Simulation summary

According to LDA, an isolated sheet of As₂Se₃ has an ionisation energy of 5.33 eV.
According to GFN1-xTB (tight binding), Pt₃SnZrSe₁₀ (space group P3m1, No. 156) (under biaxial strain of +1.6% in the (0001) plane, other dimensions fixed) (remark: doubtful: it relaxed to a cell whose proportions differ from the given one's by over 8%) has a density of states within about 0.4 eV of the Fermi energy of 0.565 states/eV per atom, an energy relative to the unstrained structure of 4.610 meV/atom and an average in-plane stress (tensile positive) of 2.361 GPa.
At the MACE-MPA-0 (machine-learned potential) level, TaAsSe (space group P4/nmm, No. 129) (remark: without LO-TO splitting) shows a highest-frequency Γ mode without LO–TO splitting of 217 cm-1.
At the HSE level, Ga₃In₅P₄As₄ (space group Cm, No. 8) shows a shortest Ga–neighbor distance in the first coordination shell of 2.391 angstrom and a maximum first-shell Ga–neighbour separation r_max of 2.497 angstrom.
At the GGA-PBEsol level, Co₇Ag₂Ru₃ (space group P3m1, No. 156) shows a lattice parameter a of 2.618 angstrom, a c-axis length of 24.84 angstrom, a density of 10.49 g/cm3 and an average nearest-neighbor distance of 2.479 angstrom.
At the rev-vdW-DF2 level, PtMoTe₄ (space group P6̄m2, No. 187) shows a density of states within about 0.2 eV of the Fermi energy of 0.422 states/eV per atom.
According to MACE-MPA-0 (machine-learned potential), V₂TaHfO₆ (space group R3, No. 146) (remark: not the ground state) has a G_Hill of 51.94 GPa, a polycrystalline Young's modulus (Hill) of 142.3 GPa, an elastic constant C11 of 255.6 GPa, an elastic constant C12 of 155.0 GPa, an elastic constant C13 of 156.1 GPa and an elastic constant C33 of 205.1 GPa.
At the MS-B86bl level, Cu₂YBaGe₂ (space group P3̄m1, No. 164) shows a V/N of 22.2 Å3/atom.
According to WC, SnAuPt₇ (space group Imm2, No. 44) has a density of states within about 0.2 eV of the Fermi energy of 0.904 states/eV per atom.
According to r²SCAN, HfVMo2N2 (space group Amm2) has an E_form of -0.75 eV per atom.
According to PET-OMat-S (machine-learned potential), CuCo₅Ni₂ (space group Cmmm, No. 65) has an E_form of 0.06 eV per atom.
At the TM level, Au₃Cr (space group Pm3̄m, No. 221) (remark: doubtful: it includes the strain energy of another functional's geometry) shows an E_form of 0.09 eV per atom.
According to v2-sregTM, WC-type ZrTe (+3% axial strain in the [11̄00] direction) (remark: doubtful: the average over energy may be far from the value at the Fermi level itself, and can even change the other way) has a density of states within about 0.2 eV of the Fermi energy of 0.159 states/eV per atom.
According to r2SCAN+rVV10, AlMn₂V₃ (space group P4/mmm, No. 123) has a V/N of 12.3 Å3/atom.
At the MACE-MPA-0 (machine-learned potential) level, Ti₄C₂PSe (space group P6̄m2, No. 187) shows a G_Hill of 117.0 GPa, a polycrystalline Young's modulus (Hill) of 286.9 GPa, an elastic constant C11 of 313.8 GPa, an elastic constant C12 of 88.45 GPa, an elastic constant C13 of 116.9 GPa and an elastic constant C33 of 300.5 GPa.
According to GGA-PBEsol, V2MoNi (space group P4/mmm) has a density of states within about 0.2 eV of the Fermi energy of 1.266 states/eV per atom, a Fermi-surface average of vF of 2.430 10⁵ m/s, a G_Hill of 83.34 GPa, a polycrystalline Young's modulus (Hill) of 223.0 GPa, an elastic constant C11 of 337.5 GPa and an elastic constant C12 of 155.2 GPa.
According to SevenNet-l3i5 (machine-learned potential), GaAl₂YN₄ (space group Cmmm, No. 65) has a V/N of 10.5 Å3/atom.
According to rSCAN, AlRuCrHf (space group F4̄3m, No. 216) (under biaxial strain of +2.4% in the (111) plane, other dimensions fixed) has a maximum local spin moment of 3.330 Bohr magnetons.
At the CAM-B3LYP level, PbTiSr₂O₆ (space group R3̄, No. 148) shows a calculated Eg of 6.29 eV.
According to rVV10, AsSe₂ (space group R3̄m, No. 166) (remark: doubtful: it relaxed to a cell whose proportions differ from the given one's by over 8%) has an E_form of 0.03 eV per atom.
According to LDA, SnU (space group P4/mmm, No. 123) has a net spin moment of 0.98 Bohr magnetons per atom.
At the v2-sregTM level, Sn₃STe₅ (space group P3m1, No. 156) shows a calculated Eg of 0.00 eV.
According to MACE-MPA-0 (machine-learned potential), Cu₂Ag (space group Cmcm, No. 63) (under +1.5% shear between [100] and [010]) has an energy relative to the unstrained structure of 0.465 meV/atom and a τ of 0.704 GPa.
According to HSE06+D3, C16H10HgN4S4 (space group C2) (at 2 GPa) has a calculated Eg of 3.36 eV.
At the HSE level, Cd5S2Se2Te (space group C2/m) (remark: doubtful: it includes the strain energy of another functional's geometry) shows an E_form of -0.56 eV per atom.
According to GGA-PBEsol, CsRbPtC2 (space group P3m1) (remark: without LO-TO splitting) has a highest-frequency Γ mode without LO–TO splitting of 1794 cm-1.
At the r²SCAN level, Os₂Sb₂TeS (space group P1̄, No. 2) shows a maximum first-shell Os–neighbour separation r_max of 2.901 angstrom.
According to v2-sregTM, Cr₂Mn₂NbTa (space group Imm2, No. 44) has a net spin moment of 0.38 Bohr magnetons per atom.
At the GGA-PBEsol level, Ba3FeSn2O9 (space group P-3m1) (+1.6% uniaxial strain along [11-20]) shows a density of states within about 0.4 eV of the Fermi energy of 0.158 states/eV per atom, a spin polarisation near the Fermi level of 16.48 %, a maximum local spin moment of 3.164 Bohr magnetons, an energy relative to the unstrained structure of 2.033 meV/atom and a longitudinal stress in uniaxial tension (+) or compression (−) of 3.227 GPa.
At the r²SCAN level, Al₂PtRh₂IrMn₂ (space group I4̄, No. 82) shows a net spin moment of 1.15 Bohr magnetons per atom.
According to HSE, SnCs₂Cl₅Br (space group I4mm, No. 107) has an electron band mass of 0.59 m_e.
At the r²SCAN level, Rb2SiH6 (space group Fm-3m) (-3% biaxial strain in the (111) plane) shows an electron band mass of 0.44 m_e.